First-principles data

- tetragonal La4YMg [P4/mmm, #123]: r2SCAN lanthanum 5d density of states at the Fermi energy per eV per lanthanum atom 0.86, lanthanum 4f density of states at the Fermi energy per eV per lanthanum atom 0.090, yttrium 4d density of states at the Fermi energy per eV per yttrium atom 0.75
- tetragonal Co2FeSi [P4/mmm, #123]: r2SCAN cobalt 3d density of states at the Fermi energy per eV per cobalt atom 0.27, iron 3d density of states at the Fermi energy per eV per iron atom 0.62, silicon 3p density of states at the Fermi energy per eV per silicon atom 0.15